{"compound": "Hf₂TiNi₂Pt₂As₄", "space_group": "Pm", "method": "r2SCAN", "resistivity times mean free path along worst axis [×10⁻¹⁶ Ω m²]": 188}
{"compound": "NaNpO₃", "space_group": "Cc", "method": "r2SCAN", "electron mass (at 2° from the normal to the bc plane) [m_e]": 2.4, "electron mass (at 2° from c) [m_e]": 5.3, "electron mass (along b) [m_e]": 5.7}
{"compound": "AgAu2Zn3", "space_group": "Cmmm", "method": "r2SCAN", "states at Fermi level with spin-orbit coupling [per eV per atom]": 0.22}
{"compound": "BaCa₂MgSe₄", "space_group": "Cmcm", "method": "r²SCAN+rVV10", "shear modulus [GPa]": 21.8, "Young's modulus [GPa]": 56.6, "Poisson ratio": 0.30, "density [g/cm³]": 4.16, "hydrostatic bulk modulus [GPa]": 45.9, "universal anisotropy index": 1.8}
{"compound": "Cu2MnZr8(PO4)12", "space_group": "P-1", "method": "r²SCAN+U", "magnetisation [T]": 0.058}
{"compound": "Ba₄CrSn₃O₁₂", "space_group": "Im3̄m", "method": "r²SCAN+U", "other spins edge below the valence band top [eV]": 0.37, "other spins edge above the conduction band bottom [eV]": 1.72}
{"compound": "Ti₃Cu₂Ga", "space_group": "P4/mmm", "method": "r2SCAN", "colour CIELAB (L*)": 76, "colour CIELAB (a*)": -1, "colour CIELAB (b*)": 0.00, "colour CIELAB (C*)": 1}
{"compound": "V₃WMn₄", "space_group": "Pmmm", "method": "r2SCAN", "elastic constant (C44) [GPa]": 73.9, "elastic constant (C55) [GPa]": 82.7, "elastic constant (C66) [GPa]": 87.9}